Computed values

DD-RSH-CAM gives Cs2InF5 [P4/mmm, no. 123] a calculated band-gap energy of 11.15 eV. HSE06+D3 gives SNF3 [Pnma] a calculated band-gap energy of 6.39 eV. DFT-HSE06 gives ordered YAl0.5In0.5N2 [Cmmm, no. 65] a calculated band-gap energy of 1.54 eV. B3PW91 gives ordered Mg0.5Cd0.5S [P3m1, no. 156] a calculated band-gap energy of 3.36 eV. DFT-HSE06 predicts that Ti2Pt2Se7Te [P3m1] has a calculated band-gap energy of 0.00 eV. AM05 predicts that NaCuSe [Cmme, no. 67] (+2% (001) biaxial strain) has a calculated band-gap energy of 1.72 eV. DFT-PBEsol predicts that CoNi5Al2 [I4/mmm, no. 139] (in the unit cell of Ni5PtAl2) has a calculated band-gap energy of 0.00 eV. When MoGe2 (phase not stated) is measured, the band gap is 0 eV (metallic, no gap). GW (G0W0@PBEsol) predicts that C11b MoGe2 has a calculated band-gap energy of 0.00 eV. AM05 gives GeSi2O6 [C222, no. 21] a calculated band-gap energy of 4.76 eV. HSE06+D3 predicts that C7H3ClN2O2 [P-1] (+1.6% uniaxial strain along [010], other dimensions held) has a calculated band-gap energy of 3.90 eV. DFT-r2SCAN gives TiNbMoAl2 [P-1, no. 2] (under uniaxial strain of -1% in the [001] direction) a calculated band-gap energy of 0.00 eV. SCAN predicts that Hf2Mn3Ga [R-3m, no. 166] (at p = 5 GPa) has a calculated band-gap energy of 0.00 eV. optB88-vdW predicts that Ta2RuAl3 [P63/mmc, no. 194] has a calculated band-gap energy of 0.00 eV. When NiAl (CsCl structure, Pm-3m) is measured, the band gap is 0 eV (metallic, no gap). DFT-PBEsol gives NiAl [Pmmn] a calculated band-gap energy of 0.00 eV. DFT-HSE06 predicts that LiZrPdGa [P-43m] has a calculated band-gap energy of 0.00 eV. GW (G0W0@HSE06) predicts that Al2SeSCl2 [Pm, no. 6] (uniaxial ε_[010] = +2.4%, ε_⊥ = 0) has a calculated band-gap energy of 5.85 eV. LDA (VWN) gives ZrTiNi2Si2 [R3m] a calculated band-gap energy of 0.79 eV. DFT-r2SCAN predicts that Co5Fe [Cmmm, no. 65] has a calculated band-gap energy of 0.00 eV. HSE06@PBE predicts that KLaZrSnO6 [I-4, no. 82] (+1% (110) biaxial strain) has a calculated band-gap energy of 5.77 eV. DFT (LDA) predicts that ordered Co2Si0.5Ge0.5 [Pmn21, no. 31] (in the unit cell of Ru4SiGe) has a calculated band-gap energy of 0.00 eV. WC predicts that Mg2RuH6 [Fm-3m] (at 12 GPa) has a calculated band-gap energy of 3.12 eV. DFT (LDA) predicts that SrLa2SnO6 [R-3, no. 148] has a calculated band-gap energy of 3.77 eV. As measured, unstrained PbSnS2 (Pnma) has an optical gap of 1.05 eV. optB88-vdW gives PbSnS2 [Amm2, no. 38] (+1% (001) biaxial strain) a calculated band-gap energy of 0.75 eV. In experiments on unstrained In2Ge2O7 (C2/m), the band gap is 4.43 eV. DFT-r2SCAN predicts that monoclinic In2Ge2O7 (-2.4% (100) biaxial strain) has a calculated band-gap energy of 2.77 eV.